DFT results

| Crystal | Space group | Theory | Electron band mass [m₀] |
|---|---|---|---|
| RbCaInP2 | P-4m2 | PBEsol | 0.20 |